Relaxed structures from a DFT study of Al(CH3)2Cl adsorbed on Al-terminated θ-CuAl2(001) precovered with 1.1 iPr-amd per nm²

They can include metastable forms and reference structures, such as a clean host or a free molecule. Learned potentials proposed many of the starting structures, and made any amorphous part.

A slab (Al81C18ClCu30H40N4), relaxed in rev-vdW-DF2 with the first 60 atoms held:
174
Lattice="13.5152 0 0 0 13.5152 0 0 0 30" pbc="T T F"
Al 2.275 0.068 6
Al 5.474 0.428 6
Al 13.447 2.275 6
Al 3.131 2.635 6
Al 7.681 2.771 6
Al 10.88 3.131 6
Al 5.338 4.978 6
Al 8.537 5.338 6
Al 13.087 5.474 6
Al 2.771 5.834 6
Al 10.744 7.681 6
Al 0.428 8.041 6
Al 4.978 8.177 6
Al 8.177 8.537 6
Al 2.635 10.384 6
Al 5.834 10.744 6
Al 10.384 10.88 6
Al 0.068 11.24 6
Al 8.041 13.087 6
Al 11.24 13.447 6
Cu 0 0 7.218
Cu 9.461 1.352 7.218
Cu 5.406 2.703 7.218
Cu 1.352 4.055 7.218
Cu 10.812 5.406 7.218
Cu 6.758 6.758 7.218
Cu 2.703 8.109 7.218
Cu 12.164 9.461 7.218
Cu 8.109 10.812 7.218
Cu 4.055 12.164 7.218
Al 3.987 0.924 8.435
Al 7.186 1.284 8.435
Al 11.736 1.419 8.435
Al 1.419 1.779 8.435
Al 9.393 3.627 8.435
Al 12.591 3.987 8.435
Al 3.627 4.122 8.435
Al 6.826 4.482 8.435
Al 1.284 6.33 8.435
Al 4.482 6.69 8.435
Al 9.033 6.826 8.435
Al 12.232 7.186 8.435
Al 6.69 9.033 8.435
Al 9.889 9.393 8.435
Al 0.924 9.529 8.435
Al 4.122 9.889 8.435
Al 12.096 11.736 8.435
Al 1.779 12.096 8.435
Al 6.33 12.232 8.435
Al 9.529 12.591 8.435
Cu 0 0 9.653
Cu 9.461 1.352 9.653
Cu 5.406 2.703 9.653
Cu 1.352 4.055 9.653
Cu 10.812 5.406 9.653
Cu 6.758 6.758 9.653
Cu 2.703 8.109 9.653
Cu 12.164 9.461 9.653
Cu 8.109 10.812 9.653
Cu 4.055 12.164 9.653
Al 2.25 0.067 10.845
Al 5.507 0.427 10.785
Al 3.111 2.587 10.776
Al 7.68 2.75 10.841
Al 10.922 3.104 10.771
Al 5.307 4.981 10.808
Al 8.531 5.307 10.785
Al 13.112 5.515 10.803
Al 2.772 5.823 10.821
Al 10.729 7.708 10.808
Al 4.98 8.209 10.811
Al 8.187 8.547 10.811
Al 2.592 10.413 10.761
Al 5.834 10.751 10.815
Al 10.379 10.917 10.779
Al 0.056 11.269 10.825
Al 8.039 13.098 10.842
Al 11.218 13.435 10.772
Al 13.469 2.25 10.856
Al 0.432 8.081 10.868
Cu 13.502 0 12.138
Cu 9.424 1.35 12.109
Cu 5.462 2.688 12.147
Cu 10.825 5.439 12.104
Cu 6.745 6.783 12.122
Cu 2.683 8.137 12.139
Cu 3.994 12.177 12.127
Cu 1.337 3.991 12.163
Cu 12.177 9.524 12.158
Cu 8.129 10.874 12.15
Al 3.881 1.005 12.977
Al 12.507 3.88 12.99
Al 6.941 4.5 13.001
Al 1.035 9.875 13.012
Al 4.175 9.891 13.039
Al 11.768 11.868 13.01
Al 6.301 12.382 12.99
Al 11.669 1.379 13.094
Al 9.425 3.645 13.055
Al 3.626 4.112 13.075
Al 1.242 6.325 13.089
Al 4.439 6.622 13.064
Al 9.04 6.869 13.066
Al 12.285 7.21 13.079
Al 6.667 9.079 13.083
Al 9.873 9.362 13.055
Al 7.255 1.372 13.361
Al 1.316 1.764 13.379
Al 1.821 12.444 13.441
Al 9.231 12.798 13.461
H 6.393 3.106 15.094
H 0.239 3.384 15.136
H 2.786 11.028 15.205
H 9.681 11.139 15.227
N 7.468 1.388 15.308
N 1.109 1.551 15.323
N 1.936 12.878 15.347
N 8.773 12.964 15.365
H 4.588 12.51 15.854
C 8.056 0.395 15.998
C 1.497 0.457 15.998
H 4.83 1.483 16.048
C 6.743 2.513 15.962
C 0.575 2.768 15.993
H 2.478 3.809 15.967
C 2.575 11.725 16.043
C 9.335 11.775 16.069
H 8.551 3.699 16.159
H 7.397 10.797 16.227
H 11.328 12.62 16.216
H 12.123 1.891 16.305
H 0.672 10.776 16.488
C 3.959 12.035 16.625
C 5.446 2.136 16.687
C 7.644 3.477 16.743
C 1.648 3.63 16.668
C 12.819 2.566 16.828
C 8.327 10.888 16.811
H 4.868 3.054 16.877
H 12.313 3.538 16.94
H 7.106 4.426 16.896
H 1.216 4.608 16.931
H 8.754 9.878 16.911
H 4.446 11.093 16.923
C 10.617 12.075 16.857
C 1.657 10.91 16.963
H 2.097 9.911 17.107
H 11.092 11.124 17.152
C 7.84 0.293 17.489
C 1.403 0.429 17.507
H 3.94 12.695 17.505
H 2.066 3.19 17.585
H 5.603 1.634 17.652
H 7.951 3.11 17.732
H 6.93 13.22 17.685
H 13.002 2.17 17.835
H 8.075 11.247 17.818
H 10.451 12.668 17.768
H 0.442 13.495 17.803
H 7.704 1.272 17.947
H 1.456 1.428 17.939
H 2.199 13.343 17.948
H 1.51 11.355 17.956
H 8.671 13.317 17.995
H 12.335 10.896 20.014
H 8.213 9.41 20.854
Cl 9.385 12.954 20.939
C 12.068 10.775 21.077
Al 10.145 10.995 21.302
H 12.423 9.786 21.399
H 12.629 11.542 21.631
C 8.825 9.634 21.743
H 9.279 8.691 22.079
H 8.129 9.982 22.521

A slab (Al80C16Cu30H34N4), relaxed in rev-vdW-DF2 with the first 60 atoms held:
164
Lattice="13.5152 0 0 0 13.5152 0 0 0 27.5" pbc="T T F"
Al 2.275 0.068 6
Al 5.474 0.428 6
Al 13.447 2.275 6
Al 3.131 2.635 6
Al 7.681 2.771 6
Al 10.88 3.131 6
Al 5.338 4.978 6
Al 8.537 5.338 6
Al 13.087 5.474 6
Al 2.771 5.834 6
Al 10.744 7.681 6
Al 0.428 8.041 6
Al 4.978 8.177 6
Al 8.177 8.537 6
Al 2.635 10.384 6
Al 5.834 10.744 6
Al 10.384 10.88 6
Al 0.068 11.24 6
Al 8.041 13.087 6
Al 11.24 13.447 6
Cu 0 0 7.218
Cu 9.461 1.352 7.218
Cu 5.406 2.703 7.218
Cu 1.352 4.055 7.218
Cu 10.812 5.406 7.218
Cu 6.758 6.758 7.218
Cu 2.703 8.109 7.218
Cu 12.164 9.461 7.218
Cu 8.109 10.812 7.218
Cu 4.055 12.164 7.218
Al 3.987 0.924 8.435
Al 7.186 1.284 8.435
Al 11.736 1.419 8.435
Al 1.419 1.779 8.435
Al 9.393 3.627 8.435
Al 12.591 3.987 8.435
Al 3.627 4.122 8.435
Al 6.826 4.482 8.435
Al 1.284 6.33 8.435
Al 4.482 6.69 8.435
Al 9.033 6.826 8.435
Al 12.232 7.186 8.435
Al 6.69 9.033 8.435
Al 9.889 9.393 8.435
Al 0.924 9.529 8.435
Al 4.122 9.889 8.435
Al 12.096 11.736 8.435
Al 1.779 12.096 8.435
Al 6.33 12.232 8.435
Al 9.529 12.591 8.435
Cu 0 0 9.653
Cu 9.461 1.352 9.653
Cu 5.406 2.703 9.653
Cu 1.352 4.055 9.653
Cu 10.812 5.406 9.653
Cu 6.758 6.758 9.653
Cu 2.703 8.109 9.653
Cu 12.164 9.461 9.653
Cu 8.109 10.812 9.653
Cu 4.055 12.164 9.653
Al 2.254 0.075 10.835
Al 5.459 0.427 10.815
Al 13.432 2.271 10.821
Al 3.106 2.602 10.761
Al 7.669 2.808 10.787
Al 10.866 3.131 10.825
Al 8.51 5.333 10.777
Al 13.107 5.526 10.784
Al 2.812 5.831 10.78
Al 10.743 7.69 10.823
Al 8.204 8.524 10.801
Al 2.615 10.406 10.777
Al 5.822 10.71 10.781
Al 10.408 10.897 10.818
Al 0.092 11.252 10.786
Al 8.007 13.096 10.804
Al 11.235 13.437 10.802
Al 5.339 4.994 10.85
Al 0.461 8.072 10.888
Al 4.969 8.154 10.861
Cu 0.003 0.033 12.12
Cu 9.412 1.389 12.131
Cu 5.426 2.75 12.125
Cu 1.318 4.007 12.121
Cu 10.78 5.418 12.117
Cu 6.73 6.762 12.125
Cu 8.14 10.826 12.117
Cu 3.983 12.208 12.149
Cu 2.739 8.119 12.188
Cu 12.208 9.465 12.153
Al 3.829 1.061 12.967
Al 7.119 1.182 13.027
Al 9.088 3.748 12.999
Al 12.514 3.93 12.983
Al 3.603 4.226 12.971
Al 1.06 9.9 13.03
Al 4.225 9.925 13.011
Al 11.691 1.441 13.067
Al 1.31 6.304 13.094
Al 9.002 6.833 13.102
Al 12.321 7.139 13.075
Al 6.703 9.065 13.067
Al 9.894 9.315 13.068
Al 12.106 11.757 13.099
Al 6.302 12.207 13.082
Al 9.608 12.604 13.062
Al 1.267 1.823 13.362
Al 6.564 4.649 13.415
Al 4.539 6.735 13.366
Al 1.795 12.508 13.48
H 6.926 2.87 15.077
H 0.177 3.505 15.093
H 3.748 8.416 15.199
N 1.048 1.674 15.306
N 6.054 4.7 15.305
N 4.799 6.667 15.314
H 2.907 11.232 15.297
N 1.909 13.018 15.373
H 4.577 12.929 15.744
H 4.62 2.479 15.942
C 6.564 3.456 15.949
H 2.376 3.986 15.906
C 1.459 0.605 16.002
C 0.505 2.895 15.959
C 5.348 5.63 15.969
C 4.1 7.769 16.027
H 2.255 6.635 16.131
C 2.672 11.963 16.098
H 12.05 2.027 16.246
H 8.555 4.267 16.239
H 5.812 9.089 16.166
C 5.511 2.543 16.588
C 1.573 3.766 16.628
C 4.04 12.459 16.583
H 5.933 1.53 16.671
C 2.808 7.358 16.749
H 0.901 10.856 16.693
C 12.74 2.699 16.78
C 7.823 3.664 16.798
C 5.054 8.653 16.837
H 12.237 3.673 16.887
H 1.12 4.723 16.931
H 2.161 8.238 16.872
H 4.646 11.612 16.936
H 8.282 2.685 17.011
C 1.872 11.149 17.122
H 4.495 9.479 17.3
C 5.095 5.446 17.448
H 2.427 10.231 17.356
H 3.984 13.192 17.4
C 1.372 0.615 17.513
H 2.032 3.314 17.52
H 5.198 2.856 17.593
H 4.162 4.877 17.587
H 5.584 8.123 17.639
H 2.965 6.919 17.743
H 0.466 0.073 17.824
H 12.907 2.298 17.787
H 7.636 4.16 17.761
H 1.315 1.624 17.916
H 5.902 4.893 17.93
H 2.228 0.119 17.973
H 4.979 6.396 17.968
H 1.692 11.667 18.071
